r²SCAN+rVV10 run on α-cristobalite SiO2(101) at a single-silanol coverage of 4.9 groups/nm², etch step (*O)SiF2(CH3) + HF(g) + NH3(g) → *OH + NH3(g) + SiF3(CH3)(g) (HF breaking the last Si-O back bond, with NH3 as the proton's relay), A_cell = 1.63 nm² (remark: the saddle covers only a later part of the step) finished: Si-F distance at the transition state (a bond that the reaction forms) = 1.59 Å, N-H distance at the transition state (a bond that the reaction forms) = 1.02 Å, O-H distance at the transition state (a bond that the reaction forms) = 1.36 Å, scissile F–H bond length in the transition structure = 2.33 Å, scissile N–H bond length in the transition structure = 1.17 Å, scissile Si–O bond length in the transition structure = 2.37 Å